First-principles data

[HSE] SnPb5O8 (P-1) (remark: doubtful: it includes the strain energy of another functional's geometry): energy of mixing from Sn3O4 and Pb3O4 in the P21/c structure = -104.8 meV/atom